{"compound": "amine-functionalized monoclinic HfO2(001) bearing 3.8 bridging NH2 and 3.8 bridging OH groups per square nanometer", "system": "reaction NH2* + BuSH → SBu* + NH3 (BuSH = butanethiol), 1.06 nm² cell", "method": "optB88-vdW//r2SCAN+rVV10", "remark": "r2SCAN+rVV10 missed its lab check on barriers; the slab has a lower form", "Ea from the adsorbed state [eV]": 0.51, "transition-state energy relative to the separated reactants [eV]": -0.36}
{"compound": "Al(N(CH3)2)Cl* and Cl* formation from Al(N(CH3)2)Cl2* on the CoAl(110) surface terminated by aluminum and cobalt", "method": "rev-vdW-DF2", "remark": "this method missed its lab check", "activation barrier relative to the adsorbed reactant [eV]": 0.04, "TS energy vs. gas-phase reactant [eV]": -2.28}
{"compound": "clean Mo(110)", "system": "surface Mo atom (bonded to H and 10 Mo, and to C and Hf of the adsorbate; 0.1 Å above the adsorbate-free surface's top heavy atom; one of 2 alike) beside reacted HfCp2Me2 (split into C11H13Hf (on Mo) and CH3 (on Mo)), coverage 0.89 per nm²", "method": "r2SCAN ΔSCF on r2SCAN+rVV10 geometries", "remark": "its lab check passed, but had no case like this; other products may be lower", "Mo 3d5/2 binding energy (referenced to the Fermi level, calibrated to one measured line) [eV]": 227.72, "molybdenum 3d5/2 core-electron binding energy shift (ΔCEBE) from the same level in the substrate [eV]": -0.18, "initial-state Mo 3d5/2 chemical shift referenced to the substrate signal [eV]": -0.03, "final-state relaxation term in BE(Mo 3d5/2) − BE(substrate Mo 3d5/2) [eV]": -0.15}
{"compound": "low-density amorphous InGaZnO4 (4.75 g/cm³)", "system": "O atom (neighbours Ga at 1.88 Å (which has 4 O), Ga at 2.03 Å (5 O), In at 2.22 Å (5 O), In at 2.27 Å (5 O)), defect-free, quenched sample 3, 1 eV broadening, energy scale calibrated to ZnO's measured peak", "method": "LAK with a full core hole on r2SCAN geometries", "remark": "not checked against measurements; a learned potential made the glass", "σ_peak (O K-edge absorption, 1st of 5 peaks) [Mb]": 0.89, "O K-edge absorption cross section at the 2nd of 5 peaks [Mb]": 0.91, "absolute height of the 3rd of 5 oxygen K-edge absorption peaks [Mb]": 0.74, "absolute height of the 4th of 5 oxygen K-edge XAS peaks [Mb]": 0.68, "absolute height of the 5th of 5 oxygen K-edge XAS peaks [Mb]": 0.44}
{"compound": "oxidative attack of H2O2 on the Ge–Si bond of the Ge(SiH3)(OH)2–SiH3 cluster model of SiGe in water", "system": "3 further explicit waters, etchant at 1 mol/L, multistep oxidation", "method": "PBE0-D3(BJ)/SMD//B3LYP-D4", "remark": "this method missed its lab check", "reactant-complex free energy at 25 °C, referenced to the free reactants [kJ mol⁻¹]": 13.0, "free energy of TS1 with respect to the isolated reactants at 25 °C (Si–O formation with 2 H transfers) [kJ mol⁻¹]": 75.5, "free energy of INT1 (bond still intact) relative to isolated reactants at 25 °C [kJ mol⁻¹]": 79.2, "Gibbs free energy of TS2 (Ge–Si bond cleavage) relative to the separated reactants at 25 °C [kJ mol⁻¹]": 79.8, "Gibbs free energy of the second intermediate (bond cleaved, nothing in its place) relative to the separated reactants at 25 °C [kJ mol⁻¹]": 41.3, "Gibbs energy of the third transition state relative to the separated reactants (Ge-O forms, O-O breaks and 2 H transfers, 25 °C) [kJ/mol]": 72.0}
{"compound": "gaseous Mo(NtBu)Cl⁺", "system": "triplet, cation of: (tert-butylimido)chloromolybdenum", "method": "ωB97M-V//ωB97X-D3(BJ)", "remark": "the singlet is spin-contaminated, so the true gap is probably about twice this", "electronic energy of the singlet state with respect to the triplet state [eV]": 0.36}
{"compound": "aqueous Si–O bond cleavage by H2O, assisted by H3PO4, in the low-k organosilicate model cluster Si(CH3)2(OH)-OSiH3", "system": "3 further explicit waters, etchant at 1 mol/L, associative path", "method": "LC-ωPBE-D3(BJ)/SMD//B3LYP-D4", "remark": "this method missed its lab check", "maximum Gibbs energy rise from the reactants or any minimum to a later transition state at 25 °C [kJ mol⁻¹]": 98.3, "lg(k/s⁻¹) per bond from Eyring theory at 25 °C and c(etchant) = 1 mol/L": -4.4}
{"compound": "reaction NO* → N* + O* on N-terminated ε-TaN(10-11)", "method": "RPBE//rev-vdW-DF2", "activation barrier relative to the adsorbed reactant [eV]": 0.38}
{"compound": "otherwise hydrogen-covered germanium (001)-(2×1) surface", "system": "reaction SiH2I2(g) → SiH2I* + I* (dissociative adsorption) at the two atoms of one dimer (bare Ge and bare Ge), 2.56 nm² cell", "method": "transition-state theory on HSE06-D3(BJ)//r2SCAN+rVV10", "remark": "r2SCAN+rVV10 missed its lab check on barriers", "log10[k(300 °C)/s⁻¹], starting from the adsorbed state": 10.5, "log10[k(400 °C)/s⁻¹], starting from the adsorbed state": 10.7, "log10[k(500 °C)/s⁻¹], starting from the adsorbed state": 10.9}
{"compound": "single C atom inserted into amorphous Ta36Si14N50", "system": "in one cell, at the most stable site, with nearby atoms Si 1.78, Si 1.81, Ta 2.12, Ta 2.12 Å away, without zero-point energy", "method": "PBEsol on rescaled r2SCAN geometries", "remark": "not checked against measurements; a learned potential made the glass", "solution energy at the most stable site (per atom, from diamond) [eV]": 0.51}
{"compound": "gaseous SeHF⁺", "system": "doublet, cation of: fluorohydridoselenium", "method": "ωB97X-D3(BJ)", "Hirshfeld charge on Se [e]": 0.85, "Hirshfeld charge on H [e]": 0.15, "Hirshfeld charge on F [e]": 0.00, "Hirshfeld spin population on the Se atom": 0.86, "Hirshfeld spin population on the H atom": 0.02, "Hirshfeld spin population on the F atom": 0.12}
{"compound": "cubic titanium mononitride", "space_group": "Fm-3m", "system": "in shear on (110) along [001], other stresses relaxed", "method": "DFT-PBEsol", "remark": "the same calculation in r2SCAN missed its lab check; in r2SCAN an instability sets in before the peak", "τ_ideal (true shear stress, first peak) [GPa]": 61.1}
{"compound": "gaseous Si(OMe)2(OEt)", "system": "name: ethoxodimethoxosilicon", "method": "ωB97M-V//ωB97X-D3(BJ)", "Si 3p contribution to the orbital occupied by the extra electron at the optimized anion geometry [%]": 38, "Si 3s contribution to the orbital occupied by the extra electron at the optimized anion geometry [%]": 30, "O 2p contribution to the orbital occupied by the extra electron at the optimized anion geometry [%]": 20, "C 2p contribution to the orbital occupied by the extra electron at the optimized anion geometry [%]": 4, "excess-electron orbital RMS radius (optimised anion) [angstrom]": 1.8}
{"compound": "wurtzite gallium(III) nitride", "system": "defect pair of a vacancy on the N sublattice and an In-on-Ga substitution, net spin 0 μB at charge +1 and 1 μB at charge 0", "method": "HISS", "remark": "the carrier changes its orbital on the way; from an extrapolated curve; such barriers missed their lab check, and real ones can be far lower", "classical activation energy for electron capture at charge +1, from the CC diagram [eV]": 0.02}
{"compound": "zinc-blende GaAs", "space_group": "F-43m", "system": "Ge on As's site, charge -1, no free-carrier scattering, 1e20 defects/cm³", "method": "HSE06 (partly with r2SCAN force constants) + T-matrix and Boltzmann transport", "remark": "the same calculation in r2SCAN missed its lab check on dopants that give free carriers; the defect's scattering is probably a little low; the change in the bonds probably reaches beyond the atoms calculated", "phonon thermal conductivity at 200 K [W m⁻¹ K⁻¹]": 67.6, "phonon thermal conductivity at 400 K [W m⁻¹ K⁻¹]": 31.3, "phonon thermal conductivity at 600 K [W m⁻¹ K⁻¹]": 19.8}
{"compound": "HF2⁻-induced splitting of SiH(GeH3)(OH)-GeH3 (SiGe model cluster) at its Si–Ge bond under aqueous conditions", "system": "3 further explicit waters, etchant at 1 mol/L, associative path", "method": "B3LYP-D4/C-PCM", "remark": "this method missed its lab check; a lower path may exist; ωB97M-V's barriers for Ge and SiGe are far above those from measured etch rates", "ΔG(lower → upper point) at T = 25 °C using the barrier-determining pair from ωB97M-V [kJ mol⁻¹]": 74.8}
{"compound": "cation-anion co-doped m-Hf0.5Zr0.5O2 (P21/c), Al on 12.5% of cation sites, F on 6.25% of anion sites", "system": "stress-free, one quasi-random Hf14Zr14Al4O60F4 cell", "method": "r2SCAN+rVV10", "remark": "not checked against measurements", "BH [GPa]": 209, "G_VRH [GPa]": 88}
{"compound": "an isolated pair of neutral Li and N atoms", "system": "lowest electronic state found, relative to the separate atoms", "method": "scalar-relativistic ωB97M-V", "remark": "not checked against measurements", "interaction energy at a separation of 0.25 Å [eV]": 367.9, "interaction energy at a separation of 0.3 Å [eV]": 242.9, "interaction energy at a separation of 0.35 Å [eV]": 165.0, "interaction energy at a separation of 0.4 Å [eV]": 115.1, "interaction energy at a separation of 0.45 Å [eV]": 82.36, "interaction energy at a separation of 0.5 Å [eV]": 60.51}
{"compound": "gas-phase reaction Mo(CO)5(CNMe) → Mo(CO)4(CNMe) + CO", "system": "CNMe: methyl isocyanide", "method": "CCSD(T)//PBE0-D3(BJ)", "bond dissociation energy at 298 K (as an enthalpy) [kJ mol⁻¹]": 158.0}
{"compound": "gaseous B(NMe2)2", "system": "name: bis(dimethylamido)boron", "method": "binary-encounter-Bethe (BEB) theory on Hartree-Fock orbitals with an ωB97M-V threshold", "remark": "not checked against measurements", "50 eV total electron ionisation (EI) cross-section [Å²]": 16.2, "70 eV total electron ionisation (EI) cross-section [Å²]": 17.3, "100 eV total electron ionisation (EI) cross-section [Å²]": 16.9, "200 eV total electron ionisation (EI) cross-section [Å²]": 13.4, "500 eV total electron ionisation (EI) cross-section [Å²]": 7.88, "1000 eV total electron ionisation (EI) cross-section [Å²]": 4.78}
{"compound": "CdS", "space_group": "F-43m", "system": "slip by 1/2[1-10] on (110)", "method": "DFT (r2SCAN)", "remark": "not checked against measurements", "unstable SFE with out-of-plane relaxation only [mJ/m²]": 658, "normalized displacement at the GSFE curve maximum, with atoms relaxed only normal to the fault plane": 0.5, "peak restoring shear stress from the GSFE curve, normal-only relaxation [GPa]": 5.43}
{"compound": "the gas-phase dissociative electron attachment e⁻ + OsOF4 → OsOF3 + F⁻", "method": "ωB97M-V//ωB97X-D3(BJ)", "remark": "not checked against measurements", "0 K thermochemical threshold energy [eV]": 0.32}
{"compound": "low quartz (silicon dioxide)", "system": "defect pair of a N-on-O substitution and a Ga-on-Si substitution, charge -1, spin 1/2, about C1 symmetry, nucleus: O with 1 Si at 1.58 Å and 1 Ga at 1.81 Å, 2.98 Å from the atom with the most spin", "method": "hybrid DFT (HSE06)", "smallest-magnitude principal value of the ¹⁷O hyperfine tensor [MHz]": 0.69, "intermediate-magnitude principal value of the ¹⁷O hyperfine tensor [MHz]": 0.81, "¹⁷O principal hyperfine coupling constant (largest in magnitude) [MHz]": -3.29, "A_iso^core(¹⁷O) [MHz]": 0.80}
{"compound": "D019 SnMg3", "system": "r2SCAN structure", "method": "PBEsol + Boltzmann transport with a constant relaxation time", "remark": "the same calculation in r2SCAN missed its lab check on Hall coefficients for a constant mean free path; a component's sign depends on the scattering that is assumed", "ordinary RH (B ∥ a, B → 0, 295 K) [×10⁻¹⁰ m³/C]": -1.50, "low-field ordinary Hall coefficient RH at 295 K for B ∥ c [×10⁻¹⁰ m³/C]": 0.174, "direction-averaged ordinary low-field Hall coefficient RH at 295 K (negative for electrons) [×10⁻¹⁰ m³/C]": -0.939}
{"compound": "an O vacancy near the interface of amorphous Al2O3 on amorphous InGa3Zn2O8", "system": "2.8 Å into the amorphous InGa3Zn2O8 from interface 2, at a site bonded to 3 Ga + 1 Zn, Fermi level at the VBM of amorphous InGa3Zn2O8, against O2 molecules", "method": "hybrid DFT (HSE06)", "remark": "one site in one model; not checked against measurements", "formation energy (q = +1) [eV]": 1.70, "formation energy (q = 0) [eV]": 4.11}
{"compound": "interstitial H near the interface of GeO2 on Ge(001)", "system": "0.8 Å into the amorphous GeO2 from interface 1, bonded to 1 O at charge +1, bonded to 1 O at charge -1, Fermi level at the VBM of Ge, against H2 molecules", "method": "DFT (r2SCAN)", "remark": "one site in one model; not checked against measurements", "formation energy (q = +1) [eV]": 0.23}
{"compound": "H atom loss from gaseous SnHBr3 to form SnBr3", "method": "ωB97M-V//ωB97X-D3(BJ)", "remark": "not checked against measurements", "bond dissociation energy (BDE) at 0 K [eV]": 2.83}
{"compound": "the gas-phase dissociation MoO2HCl⁻ → Mo(O)HCl + O⁻", "method": "ωB97M-V//ωB97X-D3(BJ)", "remark": "not checked against measurements; unsure, as CCSD(T) disagrees", "reaction energy for dissociation at 0 K [eV]": 7.15}
{"compound": "Au", "space_group": "Fm-3m", "system": "free-standing 0.77 nm diameter [111] nanowire, 19 atoms per repeat, 300 K, current along the wire", "method": "PBEsol + non-self-consistent spin-orbit coupling on rescaled r2SCAN geometries", "remark": "not checked against measurements; partly reconstructed from the ideal cut", "ballistic conductance at E − EF = -0.2 eV [G₀]": 4.08, "ballistic conductance at E − EF = -0.1 eV [G₀]": 3.27, "ballistic conductance at E − EF = +0.1 eV [G₀]": 2.87, "ballistic conductance at E − EF = +0.2 eV [G₀]": 2.74}
{"compound": "CoCp adsorbed on Co/Si-terminated CoSi2(110)", "method": "RPBE//rev-vdW-DF2", "remark": "the same calculation in rev-vdW-DF2 missed its lab check", "formation energy relative to Co(s), CH4(g) and H2(g) [eV]": 5.79}
{"compound": "BH2 adsorbed on Ru(0001) precovered with 2.5 acac per nm²", "system": "1.59 nm² cell, acac: acetylacetonate", "method": "r2SCAN+rVV10//rev-vdW-DF2", "remark": "the same calculation in rev-vdW-DF2 missed its lab check on clean surfaces; the clean surface's cell may differ in width", "shift in adsorption energy vs. the clean surface (positive if weaker) [eV]": 0.49}
{"compound": "hydroxylated α-Al2O3 (0001) facet with bridge-bonded OH at a surface concentration of 15.3/nm²", "system": "surface O atom (bonded to 2 Al, and to Al of the adsorbate; accepting an H bond from O; level with the adsorbate-free surface's top heavy atom) beside the adsorbed product of the step O-H* + AlMe2(OiPr) → O-AlMe(OiPr)* + CH4, coverage 0.73 per nm²", "method": "HSE06 ΔSCF on r2SCAN+rVV10 geometries", "remark": "its lab check passed, but had no case like this; the product may have lower forms", "O 1s BE (vs. E_vac of the adsorbate-free surface, one-point calibration to experiment) [eV]": 533.80, "oxygen 1s core-electron binding energy shift (ΔCEBE) from the same level in the substrate [eV]": -0.35}